Calculated properties

Within r2SCAN+rVV10, TlGa4AsP4 [R3m] is found to have a magnetic moment of 0.00 μB/atom. silver aluminate [Pna2_1, no. 33] was studied in HSE06, where its computed band gap equals 2.40 eV. Experiment gives it a band gap of 2.95 eV (orthorhombic β).